First-principles data

monoclinic barium bismuthate (space group No. 12), +3% biaxial strain in the (001) plane; PBEsol; average DOS within approximately ±0.2 eV of the Fermi level 0.068 states/eV per atom; strain energy 14.54 meV atom⁻¹; ⟨σ∥⟩ (tension positive) 4.849 GPa
Ag2MgPd5 (space group No. 139); MS1; average DOS within approximately ±0.2 eV of the Fermi level 0.767 states/eV per atom